DFT results

Compound; Space group; Theory; Result
Sc2FeZn6; C2/m; r²SCAN; "states at the Fermi level per eV per atom of its element (Sc 3d) 0.94; states at the Fermi level per eV per atom of its element (Fe 3d) 0.81; states at the Fermi level per eV per atom of its element (Zn 3d) 0.010"
RhPd14Ga; Amm2; r²SCAN; energy of formation -0.09 eV per atom